C3 Zr4 [Pm-3m]
functional: DFT-r2SCAN
net magnetization: 0.00 Bohr magnetons per atom

Cr2 O6 Re1 [P42/mnm]
functional: r2SCAN+U
net magnetization: 0.78 Bohr magnetons per atom

Cs4MnCl6 [P4/mnc]
functional: r2SCAN+U+rVV10
remark: the magnetic order is undecided
net magnetization: 0.45 Bohr magnetons per atom

Li1 Lu1 O6 Sc1 Ta1 [Pm]
functional: DFT-r2SCAN
net magnetization: 0.00 Bohr magnetons per atom

Ir1 Mn2 [Cmmm]
functional: DFT-r2SCAN
net magnetization: 0.00 Bohr magnetons per atom

molybdenum monocarbide [Amm2]
functional: DFT-r2SCAN
net magnetization: 0.00 Bohr magnetons per atom

Ba2 Ni1 O5 Pd1 [C2/m]
functional: r2SCAN+U
remark: the magnetic order is undecided
net magnetization: 0.03 Bohr magnetons per atom

BaW2O6 [C2/m]
functional: r2SCAN+U
remark: the magnetic order is undecided
net magnetization: 0.22 Bohr magnetons per atom

Li1 Ta5 Tm1 [P4mm]
functional: DFT-r2SCAN
remark: 4f moments left out
net magnetization: 0.00 Bohr magnetons per atom

Fe1 Sc2 Te4 [Pm]
functional: r2SCAN+rVV10
net magnetization: 0.00 Bohr magnetons per atom

GaBAs2 [I-42d]
functional: DFT-r2SCAN
net magnetization: 0.00 Bohr magnetons per atom

α-ZrNI [Pmmn]
functional: r2SCAN+rVV10
net magnetization: 0.00 Bohr magnetons per atom

O5 Sn2 Ta1 Tl2 [P4mm]
functional: DFT-r2SCAN
net magnetization: 0.00 Bohr magnetons per atom

TaPd2Ge3 [Cmcm]
functional: DFT-r2SCAN
net magnetization: 0.00 Bohr magnetons per atom

N1 Ni1 Ti5 [P4/mmm]
functional: DFT-r2SCAN
net magnetization: 0.00 Bohr magnetons per atom

Cr5C2Se [P1]
functional: DFT-r2SCAN
net magnetization: 0.33 Bohr magnetons per atom

Co1 Cu4 F21 Li3 Na3 [P1]
functional: r2SCAN+U
net magnetization: 0.00 Bohr magnetons per atom

zinc-blende CoO [F-43m]
functional: r2SCAN+U
net magnetization: 0.00 Bohr magnetons per atom

In1 O3 Sb1 [C2/c]
functional: r2SCAN+rVV10
net magnetization: 0.00 Bohr magnetons per atom

Ti3MoN5 [Cmcm]
functional: DFT-r2SCAN
net magnetization: 0.00 Bohr magnetons per atom

Pr2 Pt3 Rh1 [R-3m]
functional: DFT-r2SCAN
remark: 4f moments left out
net magnetization: 0.00 Bohr magnetons per atom

Fe3 Sb2 [C2/m]
functional: r2SCAN+rVV10
remark: the magnetic order is undecided
net magnetization: 1.57 Bohr magnetons per atom

Be1 C1 N2 [R-3m]
functional: DFT-r2SCAN
net magnetization: 0.00 Bohr magnetons per atom

N4 Sc2 W1 [Pnma]
functional: r2SCAN+rVV10
net magnetization: 0.00 Bohr magnetons per atom

Ga1 In1 O6 V2 [P-3m1]
functional: r2SCAN+U
remark: the magnetic order is undecided
net magnetization: 0.00 Bohr magnetons per atom

Cs1 Fe2 P4 [I4/mmm]
functional: DFT-PBEsol
net magnetization: 0.00 Bohr magnetons per atom

Cr2 Se5 W1 [P312]
functional: r2SCAN+rVV10
remark: the magnetic order is undecided
net magnetization: 0.75 Bohr magnetons per atom

Fe2ZrO4 [I-4]
functional: DFT-r2SCAN
net magnetization: 0.00 Bohr magnetons per atom

H2 Ni6 O7 [R-3m]
functional: r2SCAN+U+rVV10
net magnetization: 0.00 Bohr magnetons per atom

VMn2 [I4/mmm]
functional: DFT-r2SCAN
net magnetization: 0.00 Bohr magnetons per atom

sodium tetraiodoindate [P212121]
functional: r2SCAN+rVV10
net magnetization: 0.00 Bohr magnetons per atom

Ag1 Ir2 O6 Sc1 [R3]
functional: DFT-r2SCAN
remark: the magnetic order is undecided
net magnetization: 0.20 Bohr magnetons per atom